First-principles data

## pristine Al(110) after an uptake of 4.4 Cl atoms nm⁻², recoil ejection of AlCl from the surface, kick along the outward normal to the group fragment of 1 Al and 1 Cl as a whole with ligands that it shared with its neighbours, which has 7 Al-Al, 1 Al-Cl and 1 Cl-Al bonds to the surface and whose Al lies 2.12 Å below the highest atom, 0.90 nm² cell at 0 K
r²SCAN results
avg. Bader charge (bonded Al neighbors, pre-kick): 0.16 e
avg. Bader charge (bonded Cl neighbors, pre-kick): -0.86 e